- Zr6Ir7Ga16 (space group Fm-3m, no. 225): r²SCAN Fermi-level density of states 0.49 per eV per atom
- C20H20S2 (space group P-1): r²SCAN+SOC valence-band spin-splitting energy 0.00 meV, k-linear spin-splitting coefficient of the valence band 0.00 eV Å, conduction-band spin splitting 0.00 meV, spin-splitting coefficient α for conduction electrons 0.00 eV Å
- Sc3Al2B2 (space group Cmmm, no. 65): r²SCAN magnetic moment 0.00 μ_B/atom
- TlMnPuS3 (space group P2_1/m, no. 11): r²SCAN+rVV10 unsigned on-site spin magnetic moment (Mn, w/ SOC) 3.94 μB, unsigned on-site spin magnetic moment (Pu, w/ SOC) 4.46 μB
- MnRhPt3 (space group Cmcm, no. 63): r²SCAN unsigned on-site spin magnetic moment (Mn, w/ SOC) 3.96 μB, unsigned on-site spin magnetic moment (Rh, w/ SOC) 0.55 μB
- Ga2TeSe2 (space group Cc, no. 9): r²SCAN+rVV10 E_hull 29 meV atom⁻¹, E_coh per atom 3.36 eV/atom, mass per unit volume 5.23 g/cm^3, energy of formation including the spin-orbit interaction -0.567 eV/atom
- Tl3TbAc2Te6 (space group C2/m): r²SCAN+rVV10 shortest Tb–Te distance 3.12 angstrom, shortest Ac–Te distance 3.31 angstrom, shortest Tl–Te distance 3.43 angstrom
- Na2Cu2PoO6 (space group C2/m, no. 12): r²SCAN+U occupation n_3d per Cu atom 9.2, DOS-weighted average of E − E_VBM over occupied Cu 3d states -3.21 eV, occupation n_6p per Po atom 1.3, DOS-weighted average of E − E_VBM over occupied Po 6p states -4.96 eV, occupation n_2p per O atom 5.1, DOS-weighted average of E − E_VBM over occupied O 2p states -2.48 eV